First-principles data

[SCAN] Sn2Si (Imma, no. 74), under uniaxial strain of +1% in the [010] direction, other dimensions fixed: density of states within about 0.2 eV of the Fermi level = 0.069 states/eV per atom